Compound & Symmetry & Case & Method & Distance from Ta to its farthest first-shell neighbor [Å] & Relative change in the (001) interplanar spacing [%] \\
\hline
TaPd2 & Immm & +3.6% biaxial strain in the (001) plane & r²SCAN & 2.977 & -2.701 \\